DFT results

Formula  Symmetry  Case  Theory  Remark  Result
Ba<sub>2</sub>Pt<sub>3</sub>CuSn<sub>4</sub>  No. 115  -  DFT (PBEsol)  -  volume 23.5 Å³/atom
Ti<sub>5</sub>Zn<sub>2</sub>  No. 12  -  PET-OMat-S (machine-learned potential)  -  formation energy from the elements -0.11 eV atom⁻¹
Ba<sub>2</sub>AuO<sub>2</sub>Br  No. 166  -  SevenNet-0 (machine-learned potential)  -  lowest optical phonon frequency at Γ (imaginary shown as negative) 36.60 1/cm
C<sub>6</sub>H<sub>6</sub>BFO<sub>2</sub>  No. 14  -  GW (G0W0@PBE)  -  calculated electronic band gap 6.37 eV
AuBe5-type LuCu<sub>5</sub>  -  at the lattice parameters of UCu<sub>5</sub>  LDA+SOC  -  near-Fermi-level density of states (DOS, window half-width ≈ 0.2 eV) 0.511 states/eV per atom
TiIrCo<sub>4</sub>  No. 216  +1.2% uniaxial deformation along [001]  r2SCAN meta-GGA  doubtful  magnetic moment 1.16 Bohr magnetons per atom
Ba<sub>2</sub>CuAg<sub>3</sub>O<sub>4</sub>  No. 12  +2.4% biaxial strain parallel to (001)  DFT (PBEsol)  -  orientationally averaged effective hole mass (harmonic average) 0.696 mₑ; strain-induced change in total energy 5.745 meV per atom; mean in-plane stress (negative in compression) 2.326 GPa
CaMgCo<sub>4</sub>  No. 216  -  N12  -  magnetic moment 0.84 Bohr magnetons per atom
FeB-type TiSi  -  -  HSE06 hybrid DFT  -  volume 14.6 Å³/atom
In3Al4P4As3  R3m  -  r2SCAN meta-GGA  -  electron band mass 0.36 mₑ
AlNbRu<sub>4</sub>Co<sub>2</sub>  No. 25  -  SevenNet-0 (machine-learned potential)  doubtful: it relaxed to a cell whose proportions differ from the given one's by over 8%; without LO-TO splitting  top zone-centre optical mode 297 1/cm
C3H6Cl6Si3  P-1  -  HSE06+D3(BJ)  without LO-TO splitting  top zone-centre optical mode 3135 1/cm
MgZrO3  P4mm  on the lattice of MgTiO3  HSE06 hybrid DFT  -  calculated min. direct gap 4.026 eV
Co<sub>6</sub>NiPd  No. 6  ordered, space group Pm, 67% unlike pairs  DFT (PBEsol)  -  magnetic moment 1.37 Bohr magnetons per atom
CrZn3  I4/mmm  spins ferromagnetic  MS0  -  near-Fermi-level density of states (DOS, window half-width ≈ 0.4 eV) 0.411 states/eV per atom; spin polarization ratio near the Fermi energy -19.48 %; largest on-site spin moment 3.306 μB
SrPtCuGe<sub>2</sub>  No. 119  -  vdW-DF-cx  -  near-Fermi-level density of states (DOS, window half-width ≈ 0.2 eV) 0.487 states/eV per atom